DFT results

## amorphous InGaZnO4 with a low mass density of 4.75 g cm⁻³, Zn atom (neighbours O at 1.84, 1.86 and 1.89 Å; nearest metal Zn at 2.71 Å; 2.8 Å from the defect) at an O vacancy (charge +2; the missing O was bonded to 1 Ga and 2 Zn; nearest metals Ga at 2.5 Å, Zn at 2.8 Å, Zn at 2.9 Å, In at 3.0 Å and Ga at 3.7 Å)
HSE06 ΔSCF on r2SCAN geometries results
remark: not checked against measurements; a learned potential made the glass; without the cell's charged background, about 0.2 eV higher per unit of positive charge
EB(Zn 2p) − ⟨EB(Zn 2p, defect-free film)⟩: 0.98 eV

## amorphous Ga-Zn oxide (Ga:Zn = 1:5), Zn atom (neighbours O at 1.96, 2.03 and 2.08 Å; H at 1.68 Å; nearest metal Zn at 2.81 Å; 1.68 Å from the defect) at an O vacancy holding two H (charge +2; as one H on metal and a hydroxyl; the missing O was bonded to 4 Zn; nearest metals Zn at 2.1 Å, Zn at 2.2 Å, Zn at 2.3 Å, Zn at 2.8 Å and Zn at 3.7 Å)
r2SCAN ΔSCF results
remark: not checked against measurements; a learned potential made the glass; without the cell's charged background, about 0.2 eV higher per unit of positive charge
EB(Zn 2p) − ⟨EB(Zn 2p, defect-free film)⟩: 0.63 eV

## HfO2 on InGa3Zn2O8 (both amorphous), Zn atom (bonded to 4 O at 1.90 to 2.02 Å; 6.2 Å into the amorphous InGa3Zn2O8 from the interface) in a stack
r2SCAN ΔSCF on HSE06 geometries results
remark: atoms' shifts narrowly missed their lab check; one small model of the interface
Zn 2p binding energy shift relative to the average inside the amorphous InGa3Zn2O8: -0.44 eV

## wurtzite ZnO in P63mc, Cd on Zn's site, charge 0, atom: Zn with 4 O at 1.97 to 1.99 Å, 5.2 Å from the defect
PBEsol ΔSCF on r2SCAN geometries results
remark: such values missed their lab check, which had only other elements
Zn 2p binding energy shift with respect to the pristine bulk: 0.04 eV

## indium zinc oxide (amorphous, 1 In per 1 Zn), Zn atom (neighbours O at 1.96, 1.97 and 1.98 Å; H at 1.76 Å; nearest metal Zn at 2.76 Å; 1.76 Å from the defect) at an O vacancy holding one H (charge +1; as H on metal; the missing O was bonded to 1 In and 3 Zn; nearest metals Zn at 1.7 Å, In at 2.2 Å, Zn at 2.4 Å, Zn at 2.5 Å and In at 3.3 Å)
r2SCAN ΔSCF results
remark: not checked against measurements; a learned potential made the glass; without the cell's charged background, about 0.2 eV higher per unit of positive charge
EB(Zn 2p) − ⟨EB(Zn 2p, defect-free film)⟩: 0.10 eV

## indium zinc oxide (amorphous, 1 In per 2 Zn), Zn atom (neighbours O at 1.88, 1.90 and 1.90 Å; nearest metal Zn at 2.83 Å; 2.55 Å from the defect) at an O vacancy (charge +2; the missing O was bonded to 3 In and 1 Zn; nearest metals In at 2.3 Å, Zn at 2.5 Å, In at 2.7 Å, In at 3.2 Å and In at 3.3 Å)
HSE06 ΔSCF on r2SCAN geometries results
remark: not checked against measurements; a learned potential made the glass; without the cell's charged background, about 0.2 eV higher per unit of positive charge
EB(Zn 2p) − ⟨EB(Zn 2p, defect-free film)⟩: 0.60 eV

## gallium zinc oxide (amorphous, 1 Ga per 1 Zn), Zn atom (neighbours O at 1.95, 1.96 and 2.15 Å; H at 1.64 Å; nearest metal Ga at 2.81 Å; 1.64 Å from the defect) at an O vacancy holding one H (charge -1; as H on metal; the missing O was bonded to 2 Ga and 2 Zn; nearest metals Ga at 1.5 Å, Ga at 1.6 Å, Zn at 1.9 Å, Zn at 2.4 Å and Zn at 2.9 Å)
HSE06 ΔSCF on r2SCAN geometries results
remark: not checked against measurements; a learned potential made the glass; metals trap two of the electrons, and in HSE06 such forms are almost never as stable as charge +1; without the cell's charged background, about 0.2 eV higher per unit of positive charge
EB(Zn 2p) − ⟨EB(Zn 2p, defect-free film)⟩: -0.30 eV

## HfO2 on InGaZnO4 (both amorphous), Zn atom (bonded to 5 O at 1.98 to 2.25 Å; 6.8 Å into the amorphous InGaZnO4 from the interface) in a stack
PBEsol ΔSCF on HSE06 geometries results
remark: atoms' shifts narrowly missed their lab check; one small model of the interface
Zn 2p binding energy shift relative to the average inside the amorphous InGaZnO4: -0.01 eV
Zn 2p XPS shift (initial-state part, referenced to the average peak position inside the amorphous InGaZnO4 film): -0.11 eV
final-state contribution to the Zn 2p core-level shift relative to the mean line inside the amorphous InGaZnO4: 0.10 eV

## amorphous InGaZnO_x (In/Ga/Zn molar ratio 2/1/3), Zn atom (neighbours O at 1.87, 1.89 and 1.90 Å; nearest metal Zn at 3.00 Å; 2.59 Å from the defect) at an O vacancy (charge +2; the missing O was bonded to 2 In, 1 Ga and 1 Zn; nearest metals In at 2.4 Å, In at 2.5 Å, Zn at 2.6 Å, Ga at 2.8 Å and Zn at 2.9 Å)
HSE06 ΔSCF on r2SCAN geometries results
remark: not checked against measurements; a learned potential made the glass; without the cell's charged background, about 0.2 eV higher per unit of positive charge
EB(Zn 2p) − ⟨EB(Zn 2p, defect-free film)⟩: 1.24 eV

## amorphous In-Ga-Zn oxide (In:Ga:Zn = 3:1:1), Zn atom (with a share of the trapped electrons; neighbours O at 1.97, 1.98 and 2.12 Å; nearest metal Ga at 2.33 Å; 3.91 Å from the defect) at interstitial H (charge -1; as a hydroxyl; nearest metals In at 2.6 Å, In at 2.6 Å, In at 3.2 Å, Ga at 3.3 Å and Zn at 3.7 Å)
r2SCAN ΔSCF results
remark: not checked against measurements; a learned potential made the glass; metals trap two of the electrons, and in HSE06 such forms are almost never as stable as charge +1; without the cell's charged background, about 0.2 eV higher per unit of positive charge
EB(Zn 2p) − ⟨EB(Zn 2p, defect-free film)⟩: -0.09 eV

## amorphous SiO2 on amorphous InGaZnO4, Zn atom (bonded to 5 O at 1.98 to 2.30 Å; 2.7 Å from the defect's centre; 0.2 Å into the amorphous InGaZnO4 from the interface) at an O vacancy with added F (charge +1; 2.1 Å into the amorphous SiO2 from the interface) in a stack
r2SCAN ΔSCF on HSE06 geometries results
remark: atoms' shifts narrowly missed their lab check; one small model of the interface; includes a wider rearrangement of the stack; atoms move off their sites
ΔEB(Zn 2p) referenced to the average line position inside the a-InGaZnO4 layer without the defect: 0.56 eV

## zinc-blende GeSi in F-43m, Zn in an interstitial position, an ordered alloy, charge 0, atom: Zn with 4 Si at 2.47 Å and 6 Ge at 2.82 to 2.84 Å, part of the defect
PBEsol ΔSCF on r2SCAN geometries results
remark: such values missed their lab check, which had only other elements; one k-point can split like atoms by about 0.3 eV
Zn 2p XPS chemical shift vs. Zn on the Si site (q = -2): 1.30 eV

## amorphous InGaZnO_x (In/Ga/Zn molar ratio 2/1/2), Zn atom (neighbours O at 1.94, 1.95 and 2.08 Å; H at 1.70 Å; nearest metal Zn at 2.75 Å; 1.7 Å from the defect) at interstitial H (charge -1; as H on metal; nearest metals Zn at 1.7 Å, In at 1.8 Å, In at 2.4 Å, In at 3.1 Å and Zn at 3.6 Å)
LAK ΔSCF on r2SCAN geometries results
remark: not checked against measurements; a learned potential made the glass; usually not the lowest form at this charge; without the cell's charged background, about 0.2 eV higher per unit of positive charge
EB(Zn 2p) − ⟨EB(Zn 2p, defect-free film)⟩: 0.02 eV

## amorphous InGaZnO_x (In/Ga/Zn molar ratio 4/2/3), Zn atom (with a share of the trapped electrons; neighbours O at 1.93, 2.00 and 2.08 Å; nearest metal In at 2.52 Å; 1.8 Å from the defect) at an O vacancy holding one H (charge -1; as H on metal; the missing O was bonded to 1 In, 1 Ga and 1 Zn; nearest metals Zn at 1.8 Å, In at 1.8 Å, In at 2.8 Å, In at 2.9 Å and Ga at 3.1 Å)
HSE06 ΔSCF on r2SCAN geometries results
remark: not checked against measurements; a learned potential made the glass; metals trap two of the electrons, and in HSE06 such forms are almost never as stable as charge +1; without the cell's charged background, about 0.2 eV higher per unit of positive charge
EB(Zn 2p) − ⟨EB(Zn 2p, defect-free film)⟩: -0.18 eV

## amorphous Al2O3 on amorphous InGaZn4O7, Zn atom (bonded to 5 O at 1.96 to 2.25 Å; 2.4 Å into the amorphous InGaZn4O7 from the interface) in a stack
PBEsol ΔSCF on HSE06 geometries results
remark: atoms' shifts narrowly missed their lab check; one small model of the interface
Zn 2p binding energy shift relative to the average inside the amorphous InGaZn4O7: -0.22 eV
Zn 2p XPS shift (initial-state part, referenced to the average peak position inside the amorphous InGaZn4O7 film): -0.29 eV
final-state contribution to the Zn 2p core-level shift relative to the mean line inside the amorphous InGaZn4O7: 0.07 eV

## amorphous InGaZnO_x (In/Ga/Zn molar ratio 5/1/3), Zn atom (neighbours O at 2.06, 2.07, 2.10 and 2.22 Å; H at 1.72 Å; nearest metal Zn at 3.02 Å; 1.72 Å from the defect) at interstitial H (charge -1; as H on metal; nearest metals Zn at 1.7 Å, In at 2.0 Å, In at 3.0 Å, Zn at 3.1 Å and In at 3.5 Å)
HSE06 ΔSCF on r2SCAN geometries results
remark: not checked against measurements; a learned potential made the glass; usually not the lowest form at this charge; without the cell's charged background, about 0.2 eV higher per unit of positive charge
EB(Zn 2p) − ⟨EB(Zn 2p, defect-free film)⟩: -0.34 eV

## amorphous InGaZnO_x (In/Ga/Zn molar ratio 1/1/4), Zn atom (neighbours O at 1.93, 1.94 and 2.12 Å; H at 1.64 Å; nearest metal Zn at 2.90 Å; 1.64 Å from the defect) at an O vacancy holding one H (charge +1; as H on metal; the missing O was bonded to 4 Zn; nearest metals Zn at 2.1 Å, Zn at 2.3 Å, Zn at 2.4 Å, Zn at 2.6 Å and Zn at 3.3 Å)
HSE06 ΔSCF on r2SCAN geometries results
remark: not checked against measurements; a learned potential made the glass; includes a lasting rearrangement of the glass; without the cell's charged background, about 0.2 eV higher per unit of positive charge
EB(Zn 2p) − ⟨EB(Zn 2p, defect-free film)⟩: 0.37 eV

## amorphous In-Zn oxide (In:Zn = 1:3), Zn atom (neighbours O at 1.98, 2.00, 2.03 and 2.06 Å; nearest metal Zn at 2.81 Å; 2.42 Å from the defect) at interstitial H (charge +1; as a hydroxyl; nearest metals Zn at 2.4 Å, Zn at 2.4 Å, Zn at 2.4 Å, In at 2.5 Å and In at 2.7 Å)
r2SCAN ΔSCF results
remark: not checked against measurements; a learned potential made the glass; without the cell's charged background, about 0.2 eV higher per unit of positive charge
EB(Zn 2p) − ⟨EB(Zn 2p, defect-free film)⟩: 0.19 eV

## amorphous InGaZnO_x (In/Ga/Zn molar ratio 1/1/2), Zn atom (neighbours O at 2.00, 2.07, 2.09 and 2.15 Å; H at 1.66 Å; nearest metal Zn at 2.85 Å; 1.66 Å from the defect) at interstitial H (charge -1; as H on metal; nearest metals Zn at 1.7 Å, Zn at 1.7 Å, Ga at 2.5 Å, Zn at 3.0 Å and Ga at 3.2 Å)
r2SCAN ΔSCF results
remark: not checked against measurements; a learned potential made the glass; usually not the lowest form at this charge; without the cell's charged background, about 0.2 eV higher per unit of positive charge
EB(Zn 2p) − ⟨EB(Zn 2p, defect-free film)⟩: -0.08 eV

## amorphous InGaZnO_x (In/Ga/Zn molar ratio 2/2/1), Zn atom (neighbours O at 1.99, 2.03, 2.05, 2.09 and 2.44 Å; nearest metal Zn at 2.97 Å), pristine, quenched model 6
HSE06 ΔSCF on r2SCAN geometries results
remark: not checked against measurements; a learned potential made the glass
EB(Zn 2p) − ⟨EB(Zn 2p, defect-free film)⟩: 0.11 eV

## indium zinc oxide (amorphous, 2 In per 1 Zn), Zn atom (neighbours O at 1.92, 1.99 and 2.07 Å; H at 1.61 Å; nearest metal Zn at 2.74 Å; 1.61 Å from the defect) at interstitial H (charge -1; as H on metal; nearest metals Zn at 1.6 Å, Zn at 1.7 Å, In at 3.0 Å, Zn at 3.3 Å and In at 3.4 Å)
HSE06 ΔSCF on r2SCAN geometries results
remark: not checked against measurements; a learned potential made the glass; usually not the lowest form at this charge; without the cell's charged background, about 0.2 eV higher per unit of positive charge
EB(Zn 2p) − ⟨EB(Zn 2p, defect-free film)⟩: 0.04 eV

## amorphous InGaZnO_x (In/Ga/Zn molar ratio 1/2/1), Zn atom (neighbours O at 1.92, 2.04 and 2.05 Å; H at 1.61 Å; nearest metal Ga at 3.00 Å; 1.61 Å from the defect) at interstitial H (charge -1; as H on metal; nearest metals Zn at 1.6 Å, In at 2.2 Å, Ga at 2.2 Å, Ga at 3.3 Å and Zn at 3.6 Å)
HSE06 ΔSCF on r2SCAN geometries results
remark: not checked against measurements; a learned potential made the glass; usually not the lowest form at this charge; includes a lasting rearrangement of the glass; without the cell's charged background, about 0.2 eV higher per unit of positive charge
EB(Zn 2p) − ⟨EB(Zn 2p, defect-free film)⟩: -0.10 eV

## amorphous InGaZnO_x (In/Ga/Zn molar ratio 4/1/1), Zn atom (neighbours O at 1.95, 1.99, 2.01 and 2.03 Å; nearest metal In at 3.09 Å), pristine, quenched model 2
r2SCAN ΔSCF results
remark: not checked against measurements; a learned potential made the glass
EB(Zn 2p) − ⟨EB(Zn 2p, defect-free film)⟩: 0.21 eV

## amorphous InGaZnO_x (In/Ga/Zn molar ratio 5/1/6), Zn atom (neighbours O at 1.90, 1.93 and 1.93 Å; H at 1.71 Å; nearest metal In at 2.95 Å; 1.71 Å from the defect) at an O vacancy holding one H (charge -1; as H on metal; the missing O was bonded to 2 In and 2 Zn; nearest metals Zn at 1.9 Å, In at 2.1 Å, In at 2.1 Å, Zn at 2.5 Å and In at 3.2 Å)
LAK ΔSCF on r2SCAN geometries results
remark: not checked against measurements; a learned potential made the glass; it may ionize in a larger cell; metals trap two of the electrons, and in HSE06 such forms are almost never as stable as charge +1; without the cell's charged background, about 0.2 eV higher per unit of positive charge
EB(Zn 2p) − ⟨EB(Zn 2p, defect-free film)⟩: 0.28 eV